Computed values

Within DFT-PBEsol, the (110) face of ZnMoNbTi (space group No. 99) (film thickness 9.2 Å) is found to have a work function of 4.62 eV.
Within HSEsol, a film with its surfaces parallel to the (10-10) planes of ordered Ba0.5Sr0.5 (ca. 11 Å thick, outermost barium exchanged for calcium) is found to have a work function of 2.65 eV.
Within rVV10, a two-dimensional structure of Nb2PtS4Se2 (space group No. 12) (2L) is found to have a work function of 5.39 eV.
The (11-20) face of BiSn3Cu2Au2 (space group No. 156) (film thickness 4.3 Å) was studied in DFT (r2SCAN), where its work function equals 4.45 eV.
A film with its surfaces parallel to the (001) planes of lithium ytterbium oxide (thickness ≈ 7 Å) was studied in WC, where its work function equals 3.65 eV.
Within DFT (LDA), a two-dimensional structure of NiCo2Te6 (space group No. 162) (2L) is found to have a work function of 4.86 eV.
Within rMS-RPBEl, a two-dimensional structure of GeTiTe3 (space group No. 148) (layer count 1) is found to have a work function of 4.50 eV.
Within r2SCAN+D3(BJ), the (11-20) surface of MgSc4C2S (space group P-6m2) (6.7 Å film) is found to have a work function of 2.88 eV.